According to r2SCAN, Al<sub>2</sub>Sc<sub>3</sub>Zn<sub>2</sub> in C2/m has a PDOS(E<sub>F</sub>) of scandium 3d orbitals per eV per atom of Sc of 0.69, a PDOS(E<sub>F</sub>) of zinc 3d orbitals per eV per atom of Zn of 0.010 and a PDOS(E<sub>F</sub>) of aluminum 3p orbitals per eV per atom of Al of 0.11. At the r2SCAN level, Ir<sub>2</sub>NiZn<sub>3</sub>Zr<sub>3</sub> in P-62m shows a PDOS(E<sub>F</sub>) of zirconium 4d orbitals per eV per atom of Zr of 0.99, a PDOS(E<sub>F</sub>) of nickel 3d orbitals per eV per atom of Ni of 0.44, a PDOS(E<sub>F</sub>) of iridium 5d orbitals per eV per atom of Ir of 0.36 and a PDOS(E<sub>F</sub>) of zinc 3d orbitals per eV per atom of Zn of 0.013. At the r2SCAN level, the 121Sb Mössbauer parameters of Ca<sub>2</sub>LaO<sub>6</sub>Sb in P2<sub>1</sub>/c shows a chemical isomer shift of antimony with respect to InSb of 8.09 mm/s, an e²qQ for Sb of 1.21 mm/s, a principal component of the electric field gradient at the antimony site of -2.75 ×10²¹ V/m² and an EFG asymmetry parameter η at the Sb site of 0.79. At the r2SCAN level, Co<sub>3</sub>CuZr<sub>2</sub> in P6<sub>3</sub>/mmc shows a principal component of the electric field gradient at the zirconium site of -1.35 ×10²¹ V/m², an EFG asymmetry parameter η at the Zr site of 0.00, a magnitude of the Zr quadrupole coupling constant of 5.76 MHz, a highest-frequency Zr NQR line of 1.73 MHz, a principal component of the electric field gradient at the cobalt site of 1.55 ×10²¹ V/m² and an EFG asymmetry parameter η at the Co site of 0.08. According to r2SCAN+rVV10, C2H6GaI3Se in P21/c has a mean Bader charge on gallium atoms of 1.04 e, a mean Bader charge on carbon atoms of -0.25 e, a mean Bader charge on hydrogen atoms of 0.08 e, a mean Bader charge on selenium atoms of 0.23 e and a mean Bader charge on iodine atoms of -0.42 e. According to r2SCAN, CoGa<sub>5</sub>U in P4/mmm has a real part of the relative permittivity at 633 nm of 5.2 and an imaginary part of the dielectric function at 633 nm of 27. According to r2SCAN, Ca<sub>2</sub>Ir<sub>3</sub>Si in R-3m has a calculated band gap of 0.00 eV. According to r2SCAN+rVV10, La2CuSb4 in P-4m2 has a real part of the relative permittivity at 633 nm of 3.7 and an imaginary part of the dielectric function at 633 nm of 9.2. According to r2SCAN, Ga<sub>2</sub>Si<sub>2</sub>Y<sub>3</sub> in C2/m has an interband part of Im ε(ω) at a photon energy of 3 eV of 14 and an interband part of Im ε(ω) at a photon energy of 5 eV of 9.5. At the r2SCAN level, Y2AgZn7 in P-4m2 shows an interband part of Im ε(ω) at a photon energy of 3 eV of 8.1 and an interband part of Im ε(ω) at a photon energy of 5 eV of 7.3. At the r2SCAN+rVV10 level, La<sub>3</sub>NZn in Pm-3m shows a volume-normalized absorption cross section of a small nanosphere in water (400–700 nm) of 28 μm²/μm³ and a volume-normalized absorption cross section of a small nanosphere in water (700–1350 nm) of 6.8 μm²/μm³. According to r2SCAN, Ag<sub>2</sub>AlLa<sub>4</sub>Zn in R-3m has a ħω_p (intraband, unscreened) of 3.17 eV, a lowest plasmon energy of 4.84 eV, a width of the transparent window on the high-energy side of the plasmon of 0.00 eV, a −ε′/ε″ (633 nm) of 0.18, a solar-weighted absorptance of an optically thick sample of 40 % and a fraction of daylight transmitted by a 10-nm-thick film of 26 %. At the r2SCAN level, PuGa4 in Imma shows an electronic DOS at the Fermi energy of 0.47 per eV per atom. According to r2SCAN, Sr2Pt3AuAl4 in P-4m2 has a mean Bader charge on strontium atoms of 1.42 e, a mean Bader charge on platinum atoms of -2.71 e, a mean Bader charge on gold atoms of -1.69 e and a mean Bader charge on aluminum atoms of 1.75 e. At the r2SCAN level, CaPtSi<sub>2</sub> in Cmcm shows an enthalpy of formation of -0.84 eV per atom. At the r2SCAN level, AuO<sub>2</sub>Pb in P-1 shows an enthalpy of formation of -0.72 eV per atom.